Computed values

We ran RPBE-D3//r²SCAN+rVV10 on adsorbed CN on hydroxylated alpha-Al2O3(0001), 15.3 bridging OH/nm² (coverage 0.73 per nm², intact) (remark: not checked against measurements) and found that its electronic adsorption energy ΔE_ads, exothermic negative is -1.10 eV.

When the reaction CH3NC(CH3)(O)NCH3* → Me-amd* + O* on Cu(111) (Me-amd: N,N'-dimethylacetamidinate) is calculated with r²SCAN+rVV10//rev-vdW-DF2 (remark: not checked against measurements), the reaction energy at infinite separation of the adsorbed species is -1.27 eV.